Computed values

RPBE predicts that a manganese-vacancy complex (V_Ag–Mn_Ag) in fcc Ag (at the global minimum of its migration energy profile) has a solute local moment of 4.3 Bohr magnetons and a difference in total spin moment between the defective and perfect supercells, M(defect) − M(perfect) of 4.5 Bohr magnetons.
GGA-PBEsol gives a tin-vacancy complex (V_Ni–Sn_Ni) in Ni [Fm-3m] (at the global minimum of its migration energy profile) a solute local moment of 0.0 Bohr magnetons and a difference in total spin moment between the defective and perfect supercells, M(defect) − M(perfect) of -3.3 Bohr magnetons.